Computed values

Formula  Case  Theory  Remark  Result
AlH(CH3)2 adsorbed on Al-terminated RuAl(100) precovered with 2.5 acac per nm²  1.61 nm² cell, acac: acetylacetonate  optB88-vdW//rev-vdW-DF2  the same calculation in rev-vdW-DF2 missed its lab check on clean surfaces; the clean surface's cell may differ in width  adsorption energy penalty vs. the clean surface (positive = weaker binding) 0.37 eV
N_O defect near the interface between amorphous Al2O3 and the amorphous InGaZnO4 beneath it  1.4 Å from interface 2 in a-Al2O3, coordinated by 3 Al  HSE06  one site in one model; this method missed its lab check  Et − Ev (0/-1), a-InGaZnO4 2.17 eV; trap depth below the conduction band of amorphous InGaZnO4, 0/-1 transition 0.45 eV; Et − Ev (0/-1), a-Al2O3 1.99 eV; trap depth below the conduction band of amorphous Al2O3, 0/-1 transition 3.45 eV
α-GaN  Sn(Ga)–B(Ga), charge +1, C1 symmetry, local vibrational mode: the 5th highest of 7, in a phonon gap  r2SCAN  its lab check passed, but had no case like this  ¹¹B→¹⁰B isotope shift of the harmonic frequency for the defect's B atom 4.6 cm⁻¹
anatase cell of 16 TiO2 units with 4 of its Ti sites occupied by Sb and 1 left vacant  most stable configuration found, fully relaxed cell, P1 symmetry  DD-PBE0 on r²SCAN+rVV10 geometries  not checked against measurements  calculated band gap Eg 4.24 eV
amorphous HfO2 with 6.7 OH per nm², then modified (OH replaced by Cl: 3.3 per nm²)  recoil ejection of Hf from the surface, kick along the outward normal to the Hf atom, which has 5 Hf-O and 2 Hf-Cl bonds to the surface and lies 3.39 Å below the highest atom, 1.19 nm² cell at 0 K  r²SCAN+rVV10 on r²SCAN geometries  not checked against measurements; a learned potential made the glass  E_removal (neutral Hf to infinite separation, unrelaxed) 24.53 eV
amorphous 2:1:3 indium-gallium-zinc oxide  In atom (bonded to 5 O; to 6 O without the defect; 2.62 Å from the defect) at an O vacancy (charge 0; the missing O was bonded to 3 In; nearest metals In at 1.9 Å, In at 2.0 Å, In at 2.6 Å, Ga at 2.7 Å and Ga at 3.2 Å)  r2SCAN  not checked against measurements; a learned potential made the glass; with the core hole its sign may differ  initial-state In 1s core-level binding energy shift relative to the In average in the defect-free film 0.10 eV; ΔEB(In 1s, initial state) with respect to the same site in the defect-free cell 0.24 eV
clean β-Si3N4(0001) slab  N atom (bonded to 2 C and Sn; N-C 1.44 Å, N-Sn 2.04 Å) of intact adsorbed Sn(NMe2)4, coverage 0.67 × 10¹⁴ cm⁻²  r²SCAN+rVV10  the surface is metastable, as it has a lower form  height along the surface normal, measured from the adsorbate-free slab's topmost heavy atom 3.4 angstrom
zinc blende GaAs  V(As)–Ga(As), charge +1, atom: Ga with 3 Ga at 2.42 to 2.48 Å, part of the defect  PBEsol ΔSCF on r²SCAN geometries  such values missed their lab check, which had only other elements; one k-point can split like atoms by about 0.3 eV; less sure, as charge may have moved towards the hole  ΔEB(Ga 2p) relative to the perfect crystal -0.36 eV
clean Cu(111)  O atom (bonded to C and Ti, and to Cu of the surface; one of 2 alike) of intact adsorbed Ti(OMe)4, coverage 1.14 × 10¹⁴ cm⁻²  RPBE ΔSCF on r²SCAN+rVV10 geometries  its lab check passed, but had no case like this  O 1s binding energy (referenced to the Fermi level, calibrated to one measured line) 531.58 eV
Ge/Sn co-substituted Pca2₁ ZrO2 (Ge on 6.25% of cation sites, Sn on 6.25% of cation sites)  no applied stress, one quasirandom Zr28Ge2Sn2O64 supercell, single-domain homogeneous reversal, Pbcm-mediated, O crossing from one side of the cation planes to the other  r2SCAN  the same calculation in r2SCAN+rVV10 missed its lab check; real films switch at far lower fields  intrinsic Ec from the steepest slope of the path (forward) 16.7 MV/cm; intrinsic Ec from the steepest slope of the path (backward) 17.3 MV/cm
amorphous oxide of Ga and Zn in the atomic ratio 1:5  O atom (bonded to 1 Ga and 2 Zn; 2.75 Å from the defect) at an O vacancy holding one H (charge +1; as H on metal; the missing O was bonded to 1 Ga and 3 Zn; nearest metals Ga at 1.7 Å, Zn at 2.0 Å, Zn at 2.3 Å, Zn at 2.4 Å and Zn at 3.4 Å)  LAK on r²SCAN geometries  such values missed their lab check; a learned potential made the glass  oxygen-17 quadrupolar coupling C_Q 4.59 MHz
4H-SiC  P(C)–Mg(Si), on the quasi-cubic site of C and the quasi-cubic site of Si, net spin 2 μB at charge +1 and 1 μB at charge 0  r2SCAN  the spin is unsure; such values missed their lab check  free-to-bound emission linewidth at 0 K (electron capture in charge state +1) 0.30 eV